According to r²SCAN+rVV10, a free-standing (011) slab of polar orthorhombic (Pca21) ZrO2 with 8 cation layers (P along c, 2 F⁻ adsorbed on the P+ surface and 2 F substituting for O on the P− surface per 38 Å²) (remark: not checked against measurements; it may have no barrier to the lower form; only metastable) has a mean bond length in cation layer 1 (counted from the polarization's positive face) of 2.085 Å, a mean bond length in cation layer 2 (counted from the polarization's positive face) of 2.144 Å, a mean bond length in cation layer 3 (counted from the polarization's positive face) of 2.146 Å, a mean bond length in cation layer 4 (counted from the polarization's positive face) of 2.159 Å, a mean bond length in cation layer 5 (counted from the polarization's positive face) of 2.161 Å and a mean bond length in cation layer 6 (counted from the polarization's positive face) of 2.151 Å.

According to r²SCAN+rVV10, a free-standing (110) slab of polar orthorhombic (Pca21) HfO2 with 8 cation layers (polarization along c, chlorine substituted for oxygen 2:1 on both surfaces, 1 O replaced per surface per 36 Å² cell) (remark: not checked against measurements) has a mean bond length in cation layer 1 (counted from the surface, mean of both faces) of 2.155 Å, a mean bond length in cation layer 2 (counted from the surface, mean of both faces) of 2.123 Å, a mean bond length in cation layer 3 (counted from the surface, mean of both faces) of 2.128 Å and a mean bond length in cation layer 4 (counted from the surface, mean of both faces) of 2.128 Å.

According to r²SCAN+rVV10, a free-standing (010) film of 4 cation layers cut from polar orthorhombic (Pca21) Hf0.5Zr0.5O2 (polar axis c, Hf and Zr in alternate planes, bare) (remark: not checked against measurements) has a mean bond length in cation layer 1 (counted from the surface, mean of both faces) of 2.080 Å and a mean bond length in cation layer 2 (counted from the surface, mean of both faces) of 2.140 Å.